Computed values

gas-phase dissociative electron attachment e⁻ + Cu(acac)(CO) → Cu(CO) + acac⁻, acac: acetylacetonato by PBE0-D3(BJ)//ωB97X-D3(BJ) (remark: not checked against measurements) => thermochemical threshold energy at 0 K 1.65 eV
amorphous InGaZnO4 of low density (5.53 g/cm³), O atom (neighbours Ga at 1.82 Å (which has 4 O), Ga at 1.86 Å (5 O), Zn at 2.07 Å (5 O)), defect-free, quenched sample 2, 1 eV broadening, energy scale calibrated to ZnO's measured peak by LAK with a full core hole on r2SCAN geometries (remark: not checked against measurements; a learned potential made the glass) => peak cross-section of the O K-edge absorption (1st of 2 peaks) 1.13 Mb, peak cross-section of the O K-edge absorption (2nd of 2 peaks) 0.47 Mb
bare (0001)-oriented ruthenium surface, ordered monolayer of the thiol C11H25NS (R-SH → RS* + ½ H2, R = 11-aminoundecyl), 3.97 molecules per nm², 1 per cell by BEEF-vdW on rev-vdW-DF2 geometries (remark: this kind of calculation missed its lab check; such changes were mostly too negative) => change in work function on coating -2.94 eV
interstitial O inside the layer in free-standing monolayer 2H-MoS2 by dielectric-dependent range-separated hybrid r2SCAN (remark: the same atoms are lower as another defect; such values missed their lab check) => transition level above valence band (+1/0) 0.20 eV, transition level below conduction band (+1/0) 2.56 eV, transition level relative to the vacuum level (+1/0) -6.46 eV